| crystal | symmetry | system | theory | remark | result |
|---|---|---|---|---|---|
| marcasite-type CuSe2(010)/hexagonal SrTa4O11(11-20) junction | - | - | r²SCAN+rVV10 | - | closest atomic contact across the interface 1.73 Å |
| tetragonal NbPd3(001)/cubic SrTiO3(100) contact | - | - | r²SCAN+rVV10 with HSE06 band edges | this method failed a lab check: a barrier's change between two metals on one substrate | n-type Schottky barrier height 0.186 eV; p-type Schottky barrier height 3.15 eV |
| antifluorite Mg2Si(111)/cubic Li2S(111) heterointerface | - | - | r²SCAN+rVV10 with HSE06 band edges | - | VBM of Mg2Si relative to Li2S 2.57 eV; CBM of Mg2Si relative to Li2S -1.21 eV |
| orthorhombic Mo2C(101)/TiO2(100) (P42/mnm) junction, fit 3 | - | - | r²SCAN+rVV10 | - | closest atomic contact across the interface 2.04 Å; dipole potential step across the interface -1.43 eV |
| Pnnm CuSe2(010) on R-3c Al2O3(01-12) | - | - | r²SCAN+rVV10 | - | closest atomic contact across the interface 2.66 Å; dipole potential step across the interface -0.229 eV |
| cubic Si(100)/hexagonal ZnO(10-10) junction, fit 4 | - | - | r²SCAN+rVV10 | - | work of separation 1.81 J/m²; closest atomic contact across the interface 1.72 Å; dipole potential step across the interface 0.629 eV |
| niobium monosulfide | P-6m2 | - | r2SCAN meta-GGA | - | ΔH_f -1.1 eV/atom |
| Fm-3m HgF2(111) on F-43m GaAs(111)A, fit 3 | - | - | r²SCAN+rVV10 | - | work of separation 2.24 J/m²; closest atomic contact across the interface 1.80 Å; dipole potential step across the interface 1.35 eV |
| SrBeSiO4 | P4122 | - | PBE0 | - | DFT-PBE0 energy gap E_g 6.56 eV |
| Y–BeTe(110) interface | - | - | r2SCAN meta-GGA | - | interface energy per unit area -1.33 J/m² |
| cubic CdS(100)/hexagonal YCuO2(11-20) junction | - | - | r²SCAN+rVV10 | - | work of separation 1.01 J/m²; closest atomic contact across the interface 2.25 Å; dipole potential step across the interface 1.35 eV |
| cubic Xe(100)/tetragonal Cu2HgSiTe4(001) junction | - | - | r²SCAN+rVV10 | - | work of separation 0.191 J/m²; closest atomic contact across the interface 3.83 Å; dipole potential step across the interface -0.231 eV |
| ErPt6Ga | P4/mmm | - | r2SCAN meta-GGA | - | elastic shear modulus 70 GPa; Young's modulus (Y) 190 GPa |
| tetragonal Zr3Te(110)/cubic NaCl(100) contact | - | - | r²SCAN+rVV10 with HSE06 band edges | this method failed a lab check: a barrier's change between two metals on one substrate | n-type Schottky barrier height 1.34 eV; p-type Schottky barrier height 5.34 eV |
| cubic AcH2(111)/cubic LiCl(100) contact, fit 2 | - | - | r²SCAN+rVV10 with HSE06 band edges | this method failed a lab check: a barrier's change between two metals on one substrate | n-type Schottky barrier height 2.32 eV; p-type Schottky barrier height 5.57 eV |
| Fm-3m CaSe(100) on P-4m2 InGaAs2(001) [zincblende (100)] | - | - | r²SCAN+rVV10 | - | work of separation 0.806 J/m²; closest atomic contact across the interface 3.06 Å; dipole potential step across the interface -1.03 eV |
| BaZnO2 | P3121 | - | r2SCAN meta-GGA | - | elastic shear modulus 36 GPa; Young's modulus (Y) 97 GPa |
| fcc Ag(111)/orthorhombic AlGaN2(010) [wurtzite (10-10)] junction | - | - | r²SCAN+rVV10 | this method failed a lab check: work of separation | work of separation 1.48 J/m² |
| bilayer with MoxW1−xSe2 (x = 0.25) on top of MoSSe | - | - | r²SCAN+rVV10 with HSE06 band edges | this method failed a lab check: barrier for holes | VBM of MoSSe relative to Mo0.25W0.75Se2 -0.254 eV |
| Ta3Co | P4/mmm | NM calculation | r2SCAN meta-GGA | - | density ρ 15.58 g/cc; cohesive energy per atom 7.13 eV/atom; total density of states (TDOS) at E_F 0.831 per eV per atom |
| R-3m RbNdO2(10-14) on I-42d CuGaSe2(110) | - | - | r²SCAN+rVV10 with HSE06 band edges | 4f levels left out | VBM of RbNdO2 relative to CuGaSe2 -1.30 eV; CBM of RbNdO2 relative to CuGaSe2 2.12 eV |
| Ru on GaP(001) | - | - | r²SCAN with HSE06 band edges | this method failed a lab check: a barrier's change between two contacts on one III–V crystal; this method failed a lab check: a barrier's change between two nitrides or other such compounds on Si or Ge | n-type Schottky barrier height 1.26 eV; p-type Schottky barrier height 0.973 eV |
| fluorite CaF2(110)/cubic SiGe(110) junction | - | - | r²SCAN+rVV10 | - | work of separation 0.887 J/m²; closest atomic contact across the interface 1.78 Å; dipole potential step across the interface -3.21 eV |
| P42/mnm SnO2(101) on I-42d CuBS2(103) | - | - | r²SCAN+rVV10 | - | work of separation 1.14 J/m²; closest atomic contact across the interface 1.37 Å; dipole potential step across the interface -0.718 eV |